At the r2SCAN with semicore states level, an O atom (bonded to 1 In and 2 Ga at 1.82 to 2.09 Å) in InGaZnO4 (amorphous) (defect-free, quenched sample 2) (remark: such values missed their lab check; a learned potential made the glass) shows a ¹⁷O C_Q of 4.93 MHz.